Calculated properties

ScAlO3 in Cm by DFT-PBE -> ΔHf -3.14 eV/atom
WSeTe in R3m by DFT-r2SCAN (remark: doubtful: it includes the strain energy of another functional's geometry) -> ΔHf -0.29 eV/atom
Hf3Co2Si3 in Cmcm by DFT-PBE -> ΔHf -0.84 eV/atom
NbW3CN3 in P3m1 by PET-MAD-S 1.6 (machine-learned potential) -> ΔHf -0.42 eV/atom
Cs2NaInI6 in P4/mmm by PW91 (remark: doubtful: it includes the strain energy of another functional's geometry) -> ΔHf -1.31 eV/atom
Pd4AuAgSn4 in Pm by vdW-DF-cx (remark: doubtful: it includes the strain energy of another functional's geometry) -> ΔHf -0.37 eV/atom
Pb2ZrTiO6 in Pmm2, initial symmetry Pmm2 by r2SCAN+rVV10 (remark: doubtful: it includes the strain energy of another functional's geometry) -> ΔHf -2.72 eV/atom
Sc2InAlO6 in R3, R3 ordered phase, 54% dissimilar pairs by DFT (LDA) -> ΔHf -3.27 eV/atom
Pb2SnS2Se in P3m1 by LAK (remark: doubtful: it includes the strain energy of another functional's geometry) -> ΔHf -0.62 eV/atom
NaBeAs in P6_3/mmc by SevenNet-l3i5 (machine-learned potential) -> ΔHf -0.41 eV/atom
GeSb2Te4 in I-4m2 by AM05 -> ΔHf -0.01 eV/atom; vs experiment: GeSb2Te4 (phase not stated): formation enthalpy -92 kJ/mol
LiAgSb2O6 in R32 by MACE-MPA-0 (machine-learned potential) -> ΔHf -1.40 eV/atom
ZrMoO5 in I4mm by SCAN (remark: doubtful: it includes the strain energy of another functional's geometry) -> ΔHf -2.64 eV/atom
TlSe-type TlInS2 in I4/mcm by PET-OMAD-S (machine-learned potential) -> ΔHf -0.52 eV/atom
bixbyite Y2O3 by r2SCAN+rVV10 (remark: doubtful: it includes the strain energy of another functional's geometry) -> ΔHf -3.99 eV/atom; vs experiment: formation enthalpy -1906 kJ/mol (298 K)
KGaSSe in P3m1 by optB88-vdW (remark: doubtful: it includes the strain energy of another functional's geometry) -> ΔHf -0.28 eV/atom
Co4GeSi3 in Pm by DFT-PBE (remark: doubtful: it includes the strain energy of another functional's geometry) -> ΔHf -0.38 eV/atom
Ga7P2As5 in R3m by DFT (LDA) -> ΔHf -0.34 eV/atom
AuIn3As2Se2 in P-4m2 by DFT-PBEsol -> ΔHf -0.22 eV/atom
NbAlBi in Cc by PET-OMat-S (machine-learned potential) -> ΔHf 0.07 eV/atom
Sc2TeSe in R-3m by optB88-vdW -> ΔHf -1.47 eV/atom
CoNi2B3 in Amm2 by PET-OMat-S (machine-learned potential) -> ΔHf -0.27 eV/atom
InScSe3 in P63/mmc by DFT-PBEsol -> ΔHf -0.94 eV/atom
cubic TiO2 in Fm-3m by revPBE (remark: doubtful: it includes the strain energy of another functional's geometry) -> ΔHf -2.55 eV/atom; vs experiment: TiO2 (phase not stated): formation enthalpy -944 kJ/mol (298 K)
cubic PbHfO3 in Pm-3m, Pmmm initial structure by DFT (LDA) -> ΔHf -2.92 eV/atom
Hf2TiSiO8 in I-4m2 by LAK -> ΔHf -3.55 eV/atom
Ca2ZrHfO6 in P4/mmm by DFT-PBEsol (remark: doubtful: it includes the strain energy of another functional's geometry) -> ΔHf -3.28 eV/atom
AgSbOS in P3m1 by PBE+D3(BJ) (remark: doubtful: it includes the strain energy of another functional's geometry) -> ΔHf -0.19 eV/atom
Nb2TiTaO8 in Pmmm by DFT-PBE (remark: doubtful: it includes the strain energy of another functional's geometry) -> ΔHf -2.83 eV/atom
Sr2ZrNbO6 in P4/mmm by DFT-PBEsol (remark: doubtful: it includes the strain energy of another functional's geometry) -> ΔHf -3.26 eV/atom
Sn2GePb in Pmm2 by SCAN -> ΔHf 0.10 eV/atom
Sn3C2Ge in P3m1 by PBE+SOC -> ΔHf 0.74 eV/atom